compound	system	theory	remark	stable charge state q for E_F = E_V (Si) [e]	stable defect charge at the n-type limit of the Si gap (E_F = E_CBM) [e]
V_N–O complex near the Si(001)/Si2N2O interface	Si side of interface 1, d = 0.2 Å	TASK	one site in one model; shallow levels aren't counted	1	0.00
V_O–H complex near the Si(001)/SiO2 interface	Si side of interface 1, d = 0.3 Å	r²SCAN	one site in one model; shallow levels aren't counted; its depth differs with its charge	1	0.00
S on Si's site with added H near the interface of Si4O5N2 on Si(001)	2.9 Å into the Si from interface 1	HSE	one site in one model; shallow levels aren't counted	1	0.00
boron on the silicon site near the Si3N4/silicon(001) interface	Si side of interface 1, d = 0.7 Å	HISS	one site in one model; shallow levels aren't counted; includes a wider rearrangement of the stack	1	-1
V_Si near the HfO2/Si(001) interface	0.3 Å into the Si from interface 2, the lower (001) face of Si against HfO2, at a site bonded to 2 O + 2 Si	TASK	one site in one model; shallow levels aren't counted; includes a wider rearrangement of the stack	2	0.00